First-principles data

According to HSEsol, the (010) surface of Al3InP2Sb2 (Cm) (6.3 Å film) has an ionization potential of 5.67 eV. At the PBE0@PBE level, the (100) face of PbSnSe₂ (P4/nmm) (d_slab = 8.7 Å) shows an ionization potential of 5.08 eV. According to GGA-PBEsol, the (11-20) surface of MgZnO2 (P3m1) (8.2 Å film) has an ionization potential of 5.76 eV. At the PBE+U level, the (100) surface of InCu3O2 (P2) (4.6 Å film) shows an ionization potential of 4.59 eV. At the HSE06@PBE level, the (11-20) surface of Ga3AlAs4 (P3m1) (10.0 Å film) shows an ionization potential of 5.56 eV. At the PBE+D3 level, the (11-20) surface of In5Sb4Bi (R3m) (9.3 Å film) shows an ionization potential of 4.32 eV. According to r²SCAN, the (0001) face of Si₃As₃N (P6₃/m) (d_slab = 5.7 Å) has an ionization potential of 5.56 eV. According to optB86b-vdW, an atomically thin sheet of BiSbSTe₂ (R3m) (1-layer) (remark: doubtful) has an ionization potential of 5.32 eV. At the r2SCAN+D4 level, the (112̄0) face of GaAl₂As₃ (P3m1) (d_slab = 4.0 Å) shows an ionization potential of 5.74 eV. At the GGA-PBE level, the (010) face of ordered Mg₀.₅Zn₀.₅S₀.₂₅Te₀.₇₅ (Cm) (d_slab = 10.6 Å) shows an ionization potential of 5.50 eV. According to r²SCAN, the (10-10) surface of Li2HCl (R-3m) (3.8 Å film) has an ionization potential of 5.74 eV. According to DFT-LDA, a (112̄0) slab of ordered Cd₀.₅Zn₀.₅O (~8 Å thick, indexed on the ordered crystal's axes, outermost Cd replaced by Hg) has an ionization potential of 6.38 eV. According to GGA-PBE, the (001) face of ordered Hf₀.₅Zr₀.₅O₂ (P2₁/c) (d_slab = 5.4 Å) has an ionization potential of 6.68 eV. According to GGA-PBE, the (111) face of diamond cubic silicon (Fd3̄m) (9.5 Å slab, dangling bonds saturated with H) has an ionization potential of 4.84 eV. At the GGA-PBEsol level, the (101̄0) face of wurtzite indium(III) nitride (P6₃mc) (d_slab = 9.2 Å) shows an ionization potential of 5.19 eV. According to DFT-LDA, the (101̄0) face of caesium calcium bromide (CsCaBr₃) (P6₃/mmc) (d_slab = 6.7 Å) has an ionization potential of 6.40 eV.